Simulation summary

[HSE06 ΔSCF on r2SCAN+rVV10 geometries] clean (-111) face of HfO2 in the monoclinic phase, C atom (in C4F5; bonded to 2 C) of reacted hexafluorobutadiene (split into C4F5 (on Hf and O) and F (on Hf)), coverage 0.76 × 10¹⁴ cm⁻² (remark: not checked against measurements; other products may be lower): core-level C 1s binding-energy shift (relative to C bonded to 2 C and F in gaseous C4F6) = -3.77 eV
[transition-state theory on optB88-vdW//r2SCAN+rVV10] clean (100) surface of TiN, reaction [C4H9S]* + Hf(NMe2)4 → NMe2* + [C4H9S]Hf(NMe2)3 (Hf(NMe2)4 = tetrakis(dimethylamido)hafnium) at a full inhibitor layer of butanethiol (bound by BuSH → C4H9S* + ½ H2; 5.6 per nm²), 1.78 nm² periodic slab, gas held at 10 Pa (remark: not checked against measurements; from a constrained structure, not a true saddle; its electronic state is in doubt; the reference layer relaxed to a lower form; with estimated vibrations): log10 of the rate constant of the reaction from the adsorbed state in s⁻¹ (250 °C) = -59.7
[r2SCAN] wurtzite GaN (P63mc), Co on Ga's site, net spin 5 μB at charge +1 and 4 μB at charge 0 (remark: this method missed its lab check): transition level above valence band (+1/0) = 0.14 eV, transition level below conduction band (+1/0) = 2.23 eV
[RPBE//r2SCAN+rVV10] Ru(0001) surface carrying 7.9 adsorbed bromine atoms per nm², with no termination before adsorption, reaction Br(g) → Br(surface), surface unit cell of 0.76 nm² (remark: r2SCAN+rVV10 missed its lab check): mean reaction energy (from zero up to this coverage) = -2.50 eV
[r2SCAN+rVV10] In-doped monoclinic HfO2 (P21/c) with In on 6.25% of cation sites and charge-compensating vacancies on 1.56% of O sites, polar-phase (111) in-plane lattice, ε_∥ = +2%, this phase in its lowest-energy epitaxial orientation, single quasirandom Hf30In2O63 supercell (remark: not checked against measurements): computed band gap (counting any defect levels) = 3.72 eV
[ωB97X-D3(BJ)] gaseous ReO2(NMe2)⁺, doublet, cation of: (dimethylamido)dioxorhenium: zero-point energy = 2.437 eV
[LDA] Ta/N co-substituted polar orthorhombic HfO2, Ta at 6.25% of the cation sublattice and N at 3.12% of the anion sublattice, fully relaxed, one Hf30Ta2O62N2 SQS, uniform shift-across (SA) switching path through Pbcm, O passing through the cation planes (remark: the same calculation in r2SCAN+rVV10 missed its lab check; real films switch at far lower fields): intrinsic coercive field from the path's steepest slope (forward) = 19.3 MV/cm, intrinsic coercive field from the path's steepest slope (backward) = 19.4 MV/cm
[rev-vdW-DF2] surface-bound SiCl3I on silicon-terminated TaSi2(10-12) (remark: this method missed its lab check): adsorption energy (negative if bound) = -0.49 eV, formation energy (against HCl(g), SiH4(g), HI(g) and H2(g)) = -3.49 eV
[HSE06 ΔSCF on r2SCAN geometries] amorphous oxide with a metal composition of In:Ga:Zn = 1:3:2, O atom (neighbours Ga at 1.81 Å (which has 4 O), Ga at 1.82 Å (4 O), Zn at 2.30 Å (5 O); 2.85 Å from the defect) at interstitial H (charge -1; as H on metal; nearest metals Zn at 1.7 Å, Zn at 2.1 Å, Ga at 2.5 Å, In at 3.2 Å and Zn at 3.4 Å) (remark: not checked against measurements; a learned potential made the glass; usually not the lowest form at this charge; without the cell's charged background, about 0.2 eV higher per unit of positive charge): core-level O 1s binding-energy shift (relative to its element's mean in the defect-free film) = -0.12 eV
[HSE06] interstitial O2 molecule in amorphous In-Ga-Zn oxide (In:Ga:Zn = 10:1:1), at the edge of a void, settling at charge 0 as a triplet O2 molecule attached by a 2.49 Å O–Zn bond, the remaining O having zero metal coordination (remark: a learned potential made the glass; not checked against measurements, and a related check on crystals missed; one site in one model; includes a lasting rearrangement of the glass): transition level below conduction band (0/-2) = 0.53 eV, transition level below conduction band (0/-1) = 0.19 eV, transition level below conduction band (-1/-2) = 0.87 eV
[PBEsol on rescaled r2SCAN geometries] Ni2Al3 (P-3m1), C trapped at a vacancy of Ni, C next to 4 Al, including the vacancy's formation, C taken from diamond, removed Ni referred to the pure element (remark: not checked against measurements): solution energy (without zero-point energy) = 3.90 eV
[RPBE on rescaled r2SCAN geometries] IrAl (Pm-3m): bulk density of states at the Fermi level = 0.210 states/(eV atom)